Simulation summary

Q: What does HISS give for Ag1 Ba1 Na1 S2 Sn1 Te2 (C2) (remark: doubtful: it includes the strain energy of another functional's geometry)?
A: The energy of mixing from NaBaAgSnS4 and NaBaAgSnTe4 in the I-4 structure is 20.43 meV/atom.